Simulation summary

TaS2, sheet, two layers, turned 180°, S over S / DFT (LDA) / electronic DOS in a window of about ±0.2 eV centered on the Fermi energy 0.782 states/eV per atom
Se2 Ta1, two-dimensional structure, two layers, turned 180°, Se over Se / vdW-DF3-opt2 / electronic DOS in a window of about ±0.2 eV centered on the Fermi energy 0.574 states/eV per atom
Mn1 Se1 Te1, two-dimensional structure / rVV10 / electronic DOS in a window of about ±0.2 eV centered on the Fermi energy 0.601 states/eV per atom / spin polarization near the Fermi level -9.85 % / highest spin magnetic moment among all atomic sites 2.906 μ_B
In1 Sb2 Te4, two-dimensional structure, two layers, turned 180°, Te over Te / optPBE-vdW (remark: doubtful) / electronic DOS in a window of about ±0.2 eV centered on the Fermi energy 0.561 states/eV per atom
As1 Co2 Te2, two-dimensional structure, two layers, parallel, Te over Co / DFT (LDA) / electronic DOS in a window of about ±0.2 eV centered on the Fermi energy 0.612 states/eV per atom / binding energy per unit area between the two layers 0.301 J/m^2
Cl2 Fe1, two-dimensional structure, two layers, parallel, Cl over Cl / DFT (LDA) / electronic DOS in a window of about ±0.2 eV centered on the Fermi energy 0.891 states/eV per atom / spin polarization near the Fermi level -100 % / highest spin magnetic moment among all atomic sites 3.539 μ_B
As1 Ni2 Se2, two-dimensional structure, two layers, parallel, Se over Se / DFT (r2SCAN) / electronic DOS in a window of about ±0.2 eV centered on the Fermi energy 0.471 states/eV per atom
Mn2 S1 Se2, two-dimensional structure, two layers, turned 180°, Se over S / SOGGA / electronic DOS in a window of about ±0.2 eV centered on the Fermi energy 0.445 states/eV per atom / spin polarization near the Fermi level 28.82 % / highest spin magnetic moment among all atomic sites 3.743 μ_B
Ni2 Sn1 Te2, two-dimensional structure, two layers, turned 180°, Te over Ni / TM / electronic DOS in a window of about ±0.2 eV centered on the Fermi energy 0.556 states/eV per atom
NiTe, sheet, two layers, turned 180°, Te over Ni / vdW-DF2 / electronic DOS in a window of about ±0.2 eV centered on the Fermi energy 1.023 states/eV per atom / binding energy per unit area between the two layers 0.348 J/m^2
SnZnS2, sheet, two layers, turned 180°, S over S / hybrid DFT (HSE06) / electronic DOS in a window of about ±0.2 eV centered on the Fermi energy 0.175 states/eV per atom
Ga1 Ni3 Te2, two-dimensional structure, two layers, turned 180°, Te over Ni / DFT (LDA) / electronic DOS in a window of about ±0.2 eV centered on the Fermi energy 0.614 states/eV per atom / binding energy per unit area between the two layers 0.268 J/m^2
Ti2PSe2, sheet, two layers, parallel, Se over P / r2SCAN+D3(BJ) / electronic DOS in a window of about ±0.2 eV centered on the Fermi energy 0.389 states/eV per atom / binding energy per unit area between the two layers 0.489 J/m^2
Pb1 Se2 Zn1, two-dimensional structure, two layers, turned 180°, Se over Se / mBEEF / electronic DOS in a window of about ±0.2 eV centered on the Fermi energy 0.381 states/eV per atom
C1 Se1 Ta2 Te1, two-dimensional structure, two layers, parallel, Te over C / HSE06+D3(BJ) / electronic DOS in a window of about ±0.2 eV centered on the Fermi energy 0.168 states/eV per atom
PbSnSe2, sheet, two layers, turned 180°, Pb over Sn / hybrid DFT (HSE06) / electronic DOS in a window of about ±0.2 eV centered on the Fermi energy 0.249 states/eV per atom
In1 Sb2 Se1, two-dimensional structure, two layers, parallel, Sb over Sb / HSE03 / electronic DOS in a window of about ±0.2 eV centered on the Fermi energy 0.340 states/eV per atom
C1 Nb1 Se2 Ta1, two-dimensional structure, two layers, parallel, Se over Se / DFT (LDA) (remark: doubtful) / electronic DOS in a window of about ±0.2 eV centered on the Fermi energy 0.234 states/eV per atom
As1 Se3 Sn1, two-dimensional structure, two layers, parallel, Se over Se / DFT (r2SCAN) / electronic DOS in a window of about ±0.2 eV centered on the Fermi energy 0.490 states/eV per atom
Nb1 Se1 Te1, two-dimensional structure, two layers, parallel, Se over a hollow / r2SCAN+rVV10 / electronic DOS in a window of about ±0.2 eV centered on the Fermi energy 0.951 states/eV per atom